Calculated properties

Within r2SCAN+U, monoclinic Li2Mn5F12 (P21/c, monoclinic) is found to have an E_f of -2.98 eV per atom.
Within DFT-HSE06, rhombohedral Ag3NSeO3 (R3c, rhombohedral) is found to have an E_f of -0.03 eV per atom.
orthorhombic Ni5HfO4(BO3)2 (Pnma, orthorhombic) was studied in r2SCAN+U, where its E_f equals -2.09 eV per atom.
Within HSEsol, monoclinic Ca8Y7Bi8GaSe32 (Cm, monoclinic) is found to have an E_f of -1.45 eV per atom.
beta-cristobalite SiO2 (I-42d, tetragonal) was studied in DFT-HSE06, where its E_f equals -2.93 eV per atom. When SiO2 (α) is measured, the formation enthalpy is -910.7 kJ/mol, or -3.146 eV/atom (single crystal, 298.15 K, calorimetry).
orthorhombic LiSCN (Pnma, orthorhombic) was studied in DFT-r2SCAN, where its E_f equals -0.45 eV per atom.
Within r2SCAN+rVV10, α'-Sr2SiO4 (Pnma, orthorhombic) is found to have an E_f of -3.35 eV per atom. In experiments on it, the formation enthalpy is -2305 kJ/mol (orthorhombic, 298 K).
tetragonal Cd3Zn12RuSe16 (I-42m, tetragonal) was studied in DFT-r2SCAN, where its E_f equals -0.72 eV per atom.
Ba15SrO4F24 (Cm) was studied in PBE0, where its E_f equals -3.79 eV per atom.
tetragonal Cu2BeSiTe4 (I-42m, tetragonal) was studied in DFT-HSE06, where its E_f equals -0.26 eV per atom.
Within r2SCAN+rVV10, tetragonal CuHgTe2 (I-42d, tetragonal) is found to have an E_f of -0.09 eV per atom.
orthorhombic KSrVO4 (Pnma, orthorhombic) was studied in r2SCAN+rVV10, where its E_f equals -2.92 eV per atom.
Within DFT-r2SCAN, orthorhombic Ti3SnO8 (Immm, orthorhombic) is found to have an E_f of -2.92 eV per atom.
Within r2SCAN+rVV10, triclinic Ge6Sb7Te16 (P1, triclinic) (without spin polarization) is found to have an E_f of -0.04 eV per atom.
Within r2SCANh, Ag16BiGa15Te8S24 (P1) is found to have an E_f of -0.55 eV per atom.
Within r2SCANh, rhombohedral Ga12Al4AsP15 (R3m, rhombohedral) is found to have an E_f of -0.59 eV per atom.